## Ru (0001), bare, reaction Ru(tmm)(CO)3 → C7H5O3Ru* + H* (by C-H scission; Ru(tmm)(CO)3 = tricarbonyl(trimethylenemethane)ruthenium) at a full inhibitor layer of 1-hexene (bound by BuCHCH2 → C6H11* + ½ H2; 4.4 per nm²), less one molecule per cell,, slab cell with a surface area of 1.57 nm²
r2SCAN+rVV10 results
reacting C-H distance at the transition state: 1.58 Å
reacting H-Ru distance at the transition state: 1.64 Å
reacting C-Ru distance at the transition state: 2.30 Å

## W (110), bare, reaction Hf(NMe2)4 → C8H23HfN4* + H* (by C-H scission; Hf(NMe2)4 = tetrakis(dimethylamido)hafnium) at a full inhibitor layer of (dimethylamino)dimethyl(3,3,3-trifluoropropyl)silane (bound by SiMe2(C2H4CF3)(NMe2) → SiC6H13NF3* + CH3*; 1.3 per nm²), less one molecule per cell,, slab cell with a surface area of 1.48 nm²
r2SCAN+rVV10 results
reacting C-H distance at the transition state: 1.48 Å
reacting H-W distance at the transition state: 1.80 Å
reacting C-W distance at the transition state: 2.40 Å